Relaxed structures from a DFT study of a Si vacancy near the interface of nitrided SiO2 on the polar faces of 4H-SiC

They can include metastable forms and reference structures, such as a clean host or a free molecule. Learned potentials proposed many of the starting structures, and made any amorphous part.

A periodic cell (C166H6N26O124Si243, net moment 2 μB), relaxed in HSE06:
565
Lattice="10.6704 11.089 0 -11.524 11.089 0 -0.4669 -0.38 26.8402" pbc="T T T"
C 7.563 11.829 0.48
C -3.542 11.793 0.564
C 3.261 7.285 0.709
C 0.181 7.934 0.701
C -9.491 13.148 0.74
C 1.585 13.158 0.734
C 2.838 18.387 0.714
C -4.776 6.503 0.771
N 5.359 9.551 0.84
C -1.413 14.047 0.832
C -5.205 17.62 0.775
C -0.265 19.071 0.768
C -0.98 2.903 0.854
C 1.2 5.044 0.896
N -2.738 8.773 0.917
N -5.698 9.561 0.899
N -0.573 10.97 0.926
N 10.548 10.976 0.936
N 4.564 12.454 0.945
C 0.758 16.173 0.906
N -1.868 5.796 1.048
N 8.31 8.871 1.01
N 2.417 10.243 0.957
N -8.649 10.25 0.972
N -6.519 12.466 0.957
N -4.438 14.708 1.004
N 6.652 14.677 1.007
N -7.337 15.375 1.006
N 3.748 15.372 1.002
Si 7.024 10.108 1.147
N -2.312 16.959 1.068
Si -6.083 7.848 1.305
Si 4.998 7.847 1.301
Si -1.069 9.282 1.321
Si -4.001 10.001 1.28
Si -1.807 12.232 1.334
Si -3.065 7.058 1.429
Si 1.964 8.543 1.35
Si 4.105 10.75 1.375
Si -6.959 10.757 1.393
Si -9.94 11.416 1.39
Si 1.129 11.415 1.379
Si 9.288 12.177 1.369
Si -4.845 12.997 1.376
Si 6.251 12.963 1.364
Si -7.764 13.679 1.395
Si 3.321 13.673 1.384
Si 1.548 19.649 1.369
Si -1.525 20.442 1.424
Si 0.758 3.316 1.458
Si -2.337 4.105 1.471
Si 2.929 5.511 1.452
Si -0.18 6.232 1.492
Si 0.321 14.438 1.452
Si -2.767 15.253 1.467
Si -5.692 15.876 1.464
Si 5.402 15.85 1.462
Si 2.501 16.611 1.452
Si -0.618 17.371 1.521
Si -3.52 18.214 1.468
C -6.109 7.758 3.217
C 4.95 7.766 3.209
C 1.957 8.483 3.243
C -0.987 9.233 3.229
C -3.971 10.022 3.205
C 4.128 10.691 3.246
C -1.847 12.233 3.235
C 6.313 12.829 3.247
C 0.74 3.312 3.318
C -2.266 4.012 3.329
C 2.867 5.555 3.316
C -0.139 6.266 3.34
C -3.127 7.028 3.3
C -6.949 10.73 3.275
C -9.922 11.472 3.275
C 1.144 11.468 3.266
C 9.266 12.018 3.332
C -4.812 12.95 3.264
C -7.804 13.683 3.285
C 3.286 13.663 3.274
C 0.308 14.443 3.316
C -2.707 15.214 3.329
C -5.672 15.932 3.326
C 5.427 15.875 3.324
C 2.444 16.654 3.317
C -3.594 18.249 3.329
C 1.553 19.594 3.257
C -0.583 17.442 3.364
C -1.485 20.507 3.364
Si 5.904 11.021 3.817
Si 0.315 1.577 3.918
Si 2.45 3.82 3.933
Si -0.559 4.533 3.942
Si -3.541 5.284 3.938
Si 4.567 6.061 3.923
Si 1.57 6.773 3.924
Si -1.419 7.526 3.92
Si -4.402 8.283 3.876
Si 6.594 8.387 3.946
Si -7.388 9.001 3.884
Si 3.67 8.985 3.869
Si 0.705 9.736 3.886
Si -2.266 10.489 3.861
Si -5.243 11.229 3.897
Si 2.868 11.94 3.899
Si -8.222 11.961 3.915
Si -0.131 12.703 3.9
Si 7.989 13.335 3.923
Si -3.12 13.461 3.909
Si 5.016 14.111 3.907
Si -6.092 14.186 3.918
Si 2.028 14.914 3.928
Si -0.99 15.686 3.947
Si 4.155 17.13 3.922
Si 1.152 17.888 3.935
Si 0.307 20.855 3.92
C 9.253 10.602 4.034
Si -3.985 16.468 3.952
Si -1.881 18.72 3.965
C 8.929 10.504 5.575
C 5.866 11.197 5.749
C 0.325 1.61 5.798
C 2.454 3.833 5.813
C -0.548 4.558 5.816
C -3.538 5.31 5.813
C 4.578 6.063 5.807
C 1.582 6.784 5.81
C -1.412 7.531 5.803
C -4.4 8.276 5.781
C 6.686 8.265 5.823
C -7.376 8.998 5.787
C 3.704 8.991 5.776
C 0.723 9.732 5.78
C -2.261 10.479 5.764
C -5.242 11.226 5.795
C 2.871 11.949 5.789
C -8.221 11.962 5.805
C -0.124 12.696 5.788
C -3.109 13.444 5.798
C 7.99 13.422 5.802
C -6.085 14.185 5.803
C 5.013 14.158 5.791
C 2.026 14.916 5.808
C -0.974 15.664 5.82
C -3.967 16.42 5.824
C 4.157 17.141 5.804
C 1.164 17.88 5.819
C -1.842 18.635 5.832
C 0.331 20.827 5.801
Si 7.169 9.999 6.342
Si 0.746 3.335 6.42
Si -2.264 4.069 6.411
Si 2.876 5.562 6.424
Si -0.131 6.296 6.417
Si -3.119 7.039 6.423
Si -6.096 7.774 6.425
Si 4.986 7.78 6.439
Si 2.003 8.507 6.426
Si -0.982 9.253 6.416
Si -3.966 9.994 6.413
Si -6.947 10.725 6.423
Si 4.157 10.714 6.397
Si -9.926 11.46 6.419
Si 1.159 11.453 6.399
Si -1.831 12.197 6.399
Si 9.287 12.195 6.379
Si -4.812 12.949 6.426
Si 6.286 12.917 6.405
Si -7.788 13.69 6.423
Si 3.307 13.675 6.41
Si 0.312 14.423 6.415
Si -2.69 15.176 6.417
Si -5.672 15.916 6.434
Si 5.428 15.894 6.422
Si 2.453 16.645 6.423
Si -0.555 17.397 6.424
Si -3.547 18.137 6.448
Si 1.597 19.598 6.439
Si -1.383 20.359 6.404
C -1.397 1.091 8.261
C 0.744 3.335 8.298
C -2.266 4.08 8.28
C -5.246 4.811 8.309
C 2.882 5.561 8.301
C -0.132 6.304 8.291
C -3.114 7.038 8.314
C -6.1 7.771 8.315
C 4.993 7.775 8.322
C -9.082 8.508 8.332
C 2.007 8.507 8.323
C -0.976 9.256 8.308
C -3.966 9.99 8.305
C 7.163 9.998 8.262
C -6.95 10.723 8.318
C 4.151 10.72 8.297
C 1.163 11.449 8.278
C -9.928 11.453 8.293
C -1.83 12.19 8.277
C -4.812 12.95 8.313
C 6.284 12.937 8.298
C -7.783 13.692 8.299
C 3.311 13.685 8.288
C 0.313 14.424 8.294
C -2.693 15.178 8.287
C -5.673 15.91 8.319
C 2.456 16.647 8.299
C -0.556 17.398 8.297
C -3.537 18.132 8.331
C -1.398 20.358 8.299
Si -0.998 2.83 8.858
Si -3.963 3.581 8.928
Si 1.168 5.095 8.893
Si -1.827 5.798 8.931
Si -4.821 6.538 8.943
Si -2.682 8.767 8.939
Si -5.671 9.489 8.949
Si 5.441 9.496 8.923
Si 2.439 10.231 8.947
Si -11.63 10.983 8.936
Si -0.538 10.98 8.933
Si -3.532 11.714 8.936
Si 7.571 11.713 8.921
Si 4.577 12.447 8.93
Si -6.52 12.453 8.944
Si -9.48 13.167 8.893
Si 1.613 13.163 8.884
Si -1.428 13.924 8.867
Si -4.389 14.681 8.94
Si 3.721 15.408 8.946
Si 0.742 16.183 8.892
Si -2.25 16.892 8.941
Si -3.1 19.863 8.934
Si -7.803 7.273 8.961
Si 3.29 7.278 8.962
Si 0.294 8.018 8.951
Si -8.658 10.232 8.963
Si -7.375 15.416 8.954
Si -5.248 17.635 8.952
Si -0.129 19.112 8.95
C -1.007 2.829 10.706
C 1.623 13.153 10.743
C -1.435 13.922 10.714
C -3.955 3.592 10.822
C 1.17 5.107 10.751
C -1.822 5.797 10.831
C -4.818 6.54 10.837
C -2.679 8.776 10.831
C -5.679 9.48 10.848
C 5.427 9.484 10.829
C -11.625 10.991 10.838
C -0.531 10.989 10.836
C -3.531 11.72 10.831
C 7.569 11.719 10.819
C -6.526 12.453 10.837
C 4.57 12.451 10.824
C -9.471 13.155 10.751
C -4.381 14.685 10.832
C 0.743 16.195 10.751
C -2.246 16.887 10.839
C -5.244 17.632 10.843
C -3.102 19.869 10.828
C -7.813 7.266 10.865
C 3.283 7.269 10.865
C 0.282 8.015 10.858
C -8.668 10.226 10.87
C 2.43 10.226 10.858
C -7.372 15.417 10.86
C 3.724 15.413 10.853
C -0.144 19.107 10.858
Si 0.736 3.332 11.139
Si 0.31 14.421 11.139
Si -1.383 1.141 11.429
Si -2.228 4.059 11.428
Si -3.103 7.044 11.431
Si 7.127 10 11.445
Si 4.148 10.723 11.45
Si -1.81 12.231 11.433
Si -4.819 12.961 11.44
Si 6.278 12.958 11.429
Si -2.653 15.151 11.438
Si -3.528 18.137 11.433
Si -5.228 4.817 11.472
Si 2.848 5.54 11.492
Si -0.118 6.274 11.486
Si -6.107 7.748 11.492
Si 4.992 7.753 11.486
Si -9.108 8.492 11.487
Si 1.987 8.494 11.483
Si -0.976 9.279 11.472
Si -3.974 9.997 11.452
Si -6.952 10.724 11.464
Si -9.928 11.483 11.504
Si 1.169 11.481 11.496
Si -7.814 13.689 11.464
Si 3.283 13.685 11.454
Si -5.654 15.91 11.48
Si 2.422 16.626 11.489
Si -0.542 17.364 11.489
Si -1.401 20.37 11.473
C 0.736 3.328 12.862
C 0.311 14.416 12.862
C -1.367 1.171 13.326
C -2.191 4.048 13.345
C -3.095 7.058 13.294
C -3.985 10.009 13.337
C 7.112 10.01 13.331
C 4.14 10.709 13.341
C -1.793 12.259 13.331
C -4.837 12.974 13.308
C 6.26 12.972 13.298
C -3.52 18.149 13.296
C -5.187 4.83 13.385
C 2.827 5.501 13.427
C -0.127 6.25 13.438
C -6.125 7.72 13.411
C 4.972 7.723 13.408
C -9.127 8.481 13.371
C 1.969 8.483 13.367
C -0.983 9.313 13.38
C -6.957 10.71 13.353
C -7.833 13.702 13.37
C 3.265 13.7 13.362
C -2.616 15.138 13.354
C -5.613 15.921 13.393
C 2.4 16.588 13.426
C -0.551 17.34 13.441
C -1.408 20.402 13.382
C -9.929 11.506 13.49
C 1.168 11.504 13.484
Si 0.36 1.84 13.885
Si -2.688 2.357 13.911
Si 2.212 3.735 13.879
Si -0.372 4.381 13.888
Si -3.428 5.33 13.914
Si -7.411 8.98 13.927
Si 3.685 8.982 13.921
Si -2.292 10.555 13.94
Si 8.805 10.555 13.936
Si -5.266 11.251 13.943
Si 5.83 11.251 13.934
Si -0.065 12.928 13.885
Si -3.113 13.446 13.92
Si 1.788 14.822 13.877
Si -0.796 15.469 13.891
Si -3.854 16.422 13.92
Si -6.541 5.96 14.047
Si -1.417 7.583 13.95
Si -4.394 8.263 13.963
Si 6.703 8.266 13.961
Si -8.186 11.978 14.004
Si 2.912 11.976 13.993
Si -6.099 14.218 13.988
Si 4.998 14.216 13.98
Si -1.843 18.673 13.954
Si 4.555 5.962 14.051
Si 1.567 6.731 14.079
Si -10.376 9.743 14.064
Si 0.72 9.743 14.06
Si 1.142 17.818 14.084
C 0.733 3.299 15.175
C 0.312 14.386 15.175
H -4.38 8.258 15.443
H 6.716 8.265 15.441
O -2.707 2.194 15.549
O -3.132 5.455 15.526
O -7.611 8.936 15.548
O 3.484 8.94 15.543
O -3.557 16.548 15.532
O -2.546 10.742 15.573
O 8.548 10.744 15.568
O -7.878 12.063 15.626
O 3.217 12.06 15.616
O -3.13 13.281 15.559
O 4.554 5.678 15.691
N -1.589 7.781 15.662
N -5.22 11.506 15.684
N 5.873 11.506 15.676
N -6.146 14.198 15.749
N 4.949 14.197 15.742
O 4.128 16.767 15.686
N -2.014 18.871 15.666
N 0.737 9.429 15.805
N 0.313 20.517 15.809
N 1.629 6.797 15.858
N 1.204 17.884 15.865
Si -3.599 11.848 16.184
Si 7.494 11.85 16.175
H 0.716 3.271 16.262
Si -8.966 8.437 16.285
Si 2.129 8.439 16.278
Si -6.463 12.561 16.287
Si 4.63 12.56 16.28
H 0.297 14.358 16.262
Si -2.106 6.326 16.422
Si -2.53 17.416 16.429
O -0.737 5.451 16.697
Si -0.616 8.781 16.689
Si -6.505 15.589 16.73
Si 4.588 15.588 16.724
O -1.162 16.541 16.705
Si -1.041 19.871 16.692
Si 0.609 6.264 17.176
Si 0.183 17.354 17.186
O -4.978 5.184 17.705
O -2.879 6.776 17.738
O 0.028 7.69 17.716
O -5.394 16.271 17.707
O -3.301 17.867 17.747
O -0.397 18.783 17.721
O -8.514 8.434 17.813
O 2.581 8.434 17.806
O -1.309 9.704 17.822
O -3.607 11.962 17.763
O 7.485 11.968 17.752
O -7.59 15.027 17.838
O 3.492 15.026 17.822
O -1.74 20.796 17.819
O -6.613 12.615 17.903
O 4.471 12.614 17.895
Si -4.224 6.359 18.513
Si -4.646 17.445 18.521
O 1.148 5.665 18.608
O 0.719 16.759 18.622
O -5.137 7.686 18.69
O 5.957 7.678 18.692
Si -7.522 13.68 18.75
Si 3.558 13.681 18.736
O 0.283 0.673 18.82
O -0.167 11.765 18.834
O -9.006 13.082 18.942
O 2.076 13.08 18.934
Si -1.089 10.481 19.216
Si 10.015 10.492 19.207
Si 7.19 11.476 19.25
Si -8.634 8.863 19.348
Si 2.455 8.865 19.34
O -5.081 10.349 19.306
O 6.03 10.341 19.294
Si -3.906 11.47 19.261
O -9.028 10.429 19.365
O 2.048 10.428 19.355
Si -9.799 11.84 19.555
Si 1.283 11.841 19.555
Si -5.567 8.848 19.733
Si 5.526 8.848 19.726
O -2.538 10.818 19.769
O 8.573 10.856 19.761
O -3.663 5.83 19.924
O -4.088 16.913 19.933
Si 0.674 6.387 20.024
O -7.155 8.78 19.98
O 3.936 8.796 19.967
Si 0.24 17.486 20.035
O -0.962 6.219 20.122
O 1.423 7.846 20.078
O -4.105 12.814 20.131
O 6.963 12.818 20.114
O -1.397 17.317 20.12
O 0.997 18.94 20.086
O -6.914 13.875 20.226
O 4.163 13.893 20.211
O -0.38 9.84 20.566
O -0.805 20.933 20.556
Si -2.302 5.518 20.74
O -2.193 3.889 20.821
O -2.606 14.98 20.844
Si -2.726 16.608 20.751
O -4.88 8.478 21.14
O 6.197 8.479 21.138
O -10.094 11.976 21.154
O 0.997 11.976 21.157
Si -3.204 2.714 21.306
Si -3.61 13.798 21.328
O 1.178 5.681 21.398
O 0.72 16.792 21.424
Si -6.399 13.702 21.743
Si 4.674 13.714 21.728
Si -10.885 10.71 21.819
Si 0.21 10.709 21.826
O -4.982 14.476 21.88
O 6.097 14.478 21.868
O 7.622 10.421 22.138
O 4.98 12.174 22.148
O -2.541 6.096 22.22
O -3.474 10.422 22.17
O -6.078 12.168 22.173
O -2.957 17.196 22.23
O -2.473 1.85 22.465
Si -4.475 9.212 22.502
Si 6.612 9.223 22.491
O -2.888 12.936 22.496
O -0.568 0.099 22.752
O -9.843 9.945 22.798
O 1.26 9.948 22.8
O -0.993 11.179 22.771
O -7.525 14.212 22.766
O 3.547 14.226 22.751
Si 1.284 5.782 23.003
Si -2.551 11.436 23.007
Si 8.543 11.442 22.971
Si 0.847 16.893 23.027
O -5.755 9.819 23.268
O 5.344 9.844 23.265
O -3.744 8.148 23.427
O 7.34 8.161 23.418
O 1.846 4.373 23.523
Si -3.374 6.592 23.489
O 2.32 6.928 23.466
Si -6.23 11.33 23.548
Si 4.855 11.351 23.535
O 1.39 15.47 23.532
Si -3.799 17.7 23.491
O 1.919 18.014 23.468
O -4.72 5.716 23.685
O -5.134 16.808 23.693
O -0.103 6.095 23.76
O -0.512 17.244 23.821
O -7.791 11.307 23.878
O 3.303 11.312 23.898
Si 3.191 3.671 24.041
Si 2.741 14.766 24.032
Si -9.064 10.375 24.159
Si 2.027 10.379 24.167
O 8.191 11.144 24.536
O -2.898 11.125 24.574
O -6.524 7.327 24.732
O 4.564 7.328 24.696
O 4.194 4.694 24.789
Si -5.819 5.87 24.847
Si 5.283 5.881 24.847
O -2.468 6.508 24.804
Si -8.12 7.536 24.814
Si 2.969 7.535 24.805
O -5.38 11.961 24.794
O 5.72 12.013 24.754
O 3.747 15.787 24.778
O -2.903 17.651 24.813
O -8.548 9.068 24.929
O 2.537 9.066 24.932
Si -0.98 6.041 25.118
O -10.007 11.243 25.133
O 1.072 11.252 25.127
O -8.876 13.643 25.079
O 2.204 13.646 25.07
O -0.489 13.293 25.241
Si -1.424 17.178 25.156
O -0.043 2.177 25.253
O -2.808 2.415 25.339
O -3.257 13.467 25.376
O -1.106 4.474 25.533
Si -3.92 11.964 25.528
Si 7.185 12.011 25.477
O -1.577 15.595 25.524
Si 1.436 1.666 25.703
Si 0.986 12.767 25.695
Si -1.354 2.912 25.869
Si -1.804 14.028 25.858
O 2.519 6.721 26.143
O -0.321 7.142 26.146
O -5.003 5.852 26.233
O -5.425 16.987 26.236
O 2.074 17.825 26.151
O -0.813 18.296 26.205
H 0.777 4.67 26.648
H 0.323 15.809 26.657
